Computed values

ordered Mg0.5Hg0.5Se (P-4m2, No. 115); DFT-r2SCAN; ion-clamped dielectric constant (r²SCAN) 6.72
Ca2RbSb3O10 (P4/mmm, No. 123); DFT-HSE06; theoretical E_gap 1.72 eV